{"formula": "(-111)-oriented monoclinic HfO2 after surface hydroxylation (2.3 × 10¹⁴ terminal and 2.3 × 10¹⁴ bridging OH groups/cm²)", "case": "surface O atom (bonded to 3 Hf, and to S of the adsorbate; 0.7 Å below the adsorbate-free surface's top heavy atom) beside intact adsorbed SOCl2, 0.76 nm⁻² coverage", "xc": "PBEsol ΔSCF on r²SCAN+rVV10 geometries", "remark": "its lab check passed, but had no case like this; partly dissociated, with a bond stretched by over 18%; at best metastable, as a reacted form is lower", "E_B(O 1s) (adsorbate-free surface E_vac = 0, calibrated to one experimental line) [eV]": 537.09, "O 1s relative binding energy (substrate line set to zero) [eV]": 1.74}
{"formula": "SiO2(10-10) (α-quartz) hydroxylated with 7.6 vicinal silanols per nm²", "case": "surface O atom (bonded to H and Si, and to Zr of the adsorbate; donating an H bond to O; level with the adsorbate-free surface's top heavy atom) beside intact adsorbed ZrCl4, 0.76 nm⁻² coverage", "xc": "r²SCAN ΔSCF on r²SCAN+rVV10 geometries", "remark": "its lab check passed, but had no case like this", "E_B(O 1s) (adsorbate-free surface E_vac = 0, calibrated to one experimental line) [eV]": 538.72, "O 1s relative binding energy (substrate line set to zero) [eV]": 0.60, "initial-state contribution to the substrate-referenced oxygen 1s binding-energy shift [eV]": 0.69, "O 1s core-level shift from the substrate line (final-state part only) [eV]": -0.09}
{"formula": "non-crystalline Al2O3 carrying 7.2 OH per nm² of surface", "case": "surface O atom (bonded to 2 Al, and to In of the adsorbate; 2.2 Å below the adsorbate-free surface's top heavy atom) beside the adsorbed product of the step O-H* + InMe3 → O-InMe2* + CH4, 0.90 nm⁻² coverage", "xc": "r²SCAN ΔSCF on r²SCAN+rVV10 geometries", "remark": "its lab check passed, but had no case like this; one small patch, and a learned potential made the glass; the surface is metastable, as it has a lower form; the product may have lower forms", "E_B(O 1s) (adsorbate-free surface E_vac = 0, calibrated to one experimental line) [eV]": 536.05, "O 1s relative binding energy (substrate line set to zero) [eV]": 0.02, "initial-state contribution to the substrate-referenced oxygen 1s binding-energy shift [eV]": 0.34, "O 1s core-level shift from the substrate line (final-state part only) [eV]": -0.32}